| Formula | Space group | Case | Functional | Calculated electronic band gap [eV] |
|---|---|---|---|---|
| Ti₃Si₅C₈ | #81 | - | rSCAN | 1.31 |
| ZrTiSn2S8 | C2/m | -2.4% biaxial strain in the (001) plane | MS2 | 0.57 |